DFT results

We ran PBEsol on a Sb-on-vanadium substitution in VMgO3 (Cmcm) (1 out of 6) and found that its total magnetization of the cell is 4 μ_B and its largest single-site spin moment (m_max) is 0.766 μ_B.
When a (11-20) slab of NiSrSi2 (about 10 Å thick, orientation given in the ordered crystal's axes, with platinum in place of the outermost nickel) is calculated with PBEsol, the work function Φ is 3.50 eV.
When Cd3O2Cl2 (P2_1/c) is calculated with SevenNet-0 (machine-learned potential), the enthalpy of formation is -1.11 eV/atom.
When a neutral Si-site vacancy (site 1 of 6) in ordered Sn0.125Si0.375Ge0.5 (Pm) (relative to the pure elements, supercell of 32 atoms) is calculated with HSE06 (remark: doubtful: it includes the strain energy of another functional's geometry), the formation energy is 2.66 eV.